Computed values

LDA predicts that In substituting for Al (next to 6 Al and 6 Ti) in AlNbTiC in P-6m2 (+0.5% (0001) epitaxial strain, dopant fraction 1/8) has a DOS near E<sub>F</sub> (about ±0.4 eV) of 0.348 states/eV per atom.

PBEsol gives PtCo<sub>2</sub>Fe<sub>3</sub> in P2/m a DOS near E<sub>F</sub> (about ±0.4 eV) of 0.899 states/eV per atom, a spin polarisation in the vicinity of the Fermi level of -59.43 % and a maximum local spin moment of 2.783 μ_B.

optB88-vdW predicts that Cd substituting for Ag in AuAg in R-3m (1 out of 16) has a DOS near E<sub>F</sub> (about ±0.4 eV) of 0.267 states/eV per atom.

PBEsol gives NbTiB<sub>4</sub> in P-3m1 a DOS near E<sub>F</sub> (about ±0.4 eV) of 0.249 states/eV per atom.

PBEsol predicts that Mg<sub>2</sub>Li<sub>3</sub> in P-1 has a DOS near E<sub>F</sub> (about ±0.4 eV) of 0.447 states/eV per atom.

PBEsol predicts that Hf substituting for Dy in half-Heusler NiDySb (25% Hf doping) (remark: doubtful) has a DOS near E<sub>F</sub> (about ±0.4 eV) of 1.295 states/eV per atom.

rev-vdW-DF2 predicts that Ga substituting for Sn in ordered Sn<sub>0.5</sub>Ge<sub>0.5</sub>Se<sub>2</sub> in P-3m1 (1 out of 4) has a DOS near E<sub>F</sub> (about ±0.4 eV) of 0.468 states/eV per atom.

r²SCAN gives Ti substituting for Ta in Co<sub>2</sub>IrTa in P4/mmm (25% Ti doping) a DOS near E<sub>F</sub> (about ±0.4 eV) of 0.744 states/eV per atom.

PBEsol gives a neutral Sn-on-Zr antisite (next to 8 Zr) in SnZr<sub>3</sub> in Fm-3m (32 atoms/cell) a DOS near E<sub>F</sub> (about ±0.4 eV) of 1.054 states/eV per atom.

PBEsol gives C substituting for Si in ordered Sn<sub>0.875</sub>Si<sub>0.125</sub> in P-43m (1 out of 4) a DOS near E<sub>F</sub> (about ±0.4 eV) of 0.133 states/eV per atom.

r²SCAN predicts that a neutral O vacancy in ZrSiO in P4/nmm (24 atoms/cell) has a DOS near E<sub>F</sub> (about ±0.4 eV) of 0.213 states/eV per atom.

r²SCAN gives Zn substituting for Si in ordered PdGe<sub>0.5</sub>Si<sub>0.5</sub> in Pmc2<sub>1</sub> (1 out of 8) a DOS near E<sub>F</sub> (about ±0.4 eV) of 0.256 states/eV per atom.